With DFT (r2SCAN), we obtain for the Mössbauer hyperfine parameters of 193Ir in LaNbIr2Al in I-4m2 a quadrupole splitting (Ir) of 2.90 mm/s, a field gradient Vzz (Ir) of 18.1 ×10²¹ V/m² and a field gradient's asymmetry (Ir) of 0.48.
Calculations on the Mössbauer hyperfine parameters of 197Au in Gd2BiAuO6 in P-1 with DFT (r2SCAN) yield a quadrupole splitting (Au) of 1.43 mm/s, a field gradient Vzz (Au) of 12.6 ×10²¹ V/m² and a field gradient's asymmetry (Au) of 0.65.
With DFT (r2SCAN), we obtain for the Mössbauer hyperfine parameters of 197Au in Ba6RhPdAu in P-31c a quadrupole splitting (Au) of -0.21 mm/s, a field gradient Vzz (Au) of -2.01 ×10²¹ V/m² and a field gradient's asymmetry (Au) of 0.00.
Calculations on the Mössbauer hyperfine parameters of 193Ir in CsK2IrO4 in I4/mmm with DFT (r2SCAN) yield a quadrupole splitting (Ir) of 4.04 mm/s, a field gradient Vzz (Ir) of 26.2 ×10²¹ V/m² and a field gradient's asymmetry (Ir) of 0.00.
With DFT (r2SCAN), we obtain for the Mössbauer hyperfine parameters of 197Au in La2Au6Al3 in R-3c a quadrupole splitting (Au) of 1.79 mm/s, a field gradient Vzz (Au) of 15.7 ×10²¹ V/m² and a field gradient's asymmetry (Au) of 0.70.
With DFT (r2SCAN), we obtain for the Mössbauer hyperfine parameters of 197Au in Ba2AuSn3 in Fmmm a quadrupole splitting (Au) of 2.66 mm/s, a field gradient Vzz (Au) of 25.0 ×10²¹ V/m² and a field gradient's asymmetry (Au) of 0.02.
With DFT (r2SCAN), we obtain for the Mössbauer hyperfine parameters of 193Ir in Sr2IrAuN in P4/mmm a quadrupole splitting (Ir) of -8.81 mm/s, a field gradient Vzz (Ir) of -57.1 ×10²¹ V/m² and a field gradient's asymmetry (Ir) of 0.00.
Calculations on the Mössbauer hyperfine parameters of 197Au in Ba8RhAu2Sb in P2/m with DFT (r2SCAN) yield a quadrupole splitting (Au) of 0.85 mm/s, a field gradient Vzz (Au) of 7.11 ×10²¹ V/m² and a field gradient's asymmetry (Au) of 0.88.
Calculations on the Mössbauer hyperfine parameters of 193Ir in Ba7Ir(BO3)6 in R-3 with DFT (r2SCAN) yield a quadrupole splitting (Ir) of -5.32 mm/s, a field gradient Vzz (Ir) of -32.6 ×10²¹ V/m² and a field gradient's asymmetry (Ir) of 0.59.
With DFT (r2SCAN), we obtain for the Mössbauer hyperfine parameters of 197Au in Y3Pd7Au2 in R-3m a quadrupole splitting (Au) of -2.52 mm/s, a field gradient Vzz (Au) of -23.8 ×10²¹ V/m² and a field gradient's asymmetry (Au) of 0.00.
With DFT (r2SCAN), we obtain for the Mössbauer hyperfine parameters of 197Au in Rb3AuF7 in P4/mbm a quadrupole splitting (Au) of 3.48 mm/s, a field gradient Vzz (Au) of 32.7 ×10²¹ V/m² and a field gradient's asymmetry (Au) of 0.12.
Calculations on the Mössbauer hyperfine parameters of 197Au in LaCuAu in P-6m2 with DFT (r2SCAN) yield a quadrupole splitting (Au) of 3.38 mm/s, a field gradient Vzz (Au) of 31.8 ×10²¹ V/m² and a field gradient's asymmetry (Au) of 0.00.
With DFT (r2SCAN), we obtain for the 193Ir Mössbauer spectrum of GdIr2B2 in Fddd a quadrupole splitting (Ir) of 3.63 mm/s, a field gradient Vzz (Ir) of 23.4 ×10²¹ V/m² and a field gradient's asymmetry (Ir) of 0.15.
Calculations on the Mössbauer hyperfine parameters of 193Ir in Co7Ni2Ir in C2/m with DFT (r2SCAN) yield a quadrupole splitting (Ir) of -1.46 mm/s, a field gradient Vzz (Ir) of -9.23 ×10²¹ V/m² and a field gradient's asymmetry (Ir) of 0.41.
Calculations on the Mössbauer hyperfine parameters of 197Au in Sc3Pd2AuIn3 in P-62m with DFT (r2SCAN) yield a quadrupole splitting (Au) of 2.40 mm/s, a field gradient Vzz (Au) of 22.7 ×10²¹ V/m² and a field gradient's asymmetry (Au) of 0.00.
With DFT (r2SCAN), we obtain for the Mössbauer hyperfine parameters of 197Au in HfAuZn in P-6m2 a quadrupole splitting (Au) of 3.28 mm/s, a field gradient Vzz (Au) of 30.9 ×10²¹ V/m² and a field gradient's asymmetry (Au) of 0.00.